Simulation summary

With GGA-PBEsol, we obtain for AsIn2P (#25) (+4.5% biaxial strain in the (001) plane) a cell volume per atom of 28 Å3/atom.